r²SCAN run on Ti8FeCu3 (space group P4/mmm) finished: plasma frequency = 3.31 eV, r.m.s. Fermi speed = 3.32 ×10⁵ m/s, ρ·λ = 16.0 ×10⁻¹⁶ Ω m², minimum plasma frequency = 2.30 eV, Drude plasma energy (maximum over directions) = 3.71 eV, product of resistivity and electron mean free path along the most favourable axis = 12.3 ×10⁻¹⁶ Ω m²